First-principles data

Calculations on the (011) surface of C8H40N4O16P4 (P2_1/c, No. 14) (H (out of 4 H) termination above CH2 (out of CH3O2), H (out of HN), a half-occupied layer of H, H, C, N (out of HN), HO2 (out of CH3O2), 2 H, H, 3 H (out of 4 H) and CO, from the bulk band edges) with hybrid DFT (HSE06) yield an electron affinity of -0.8 eV.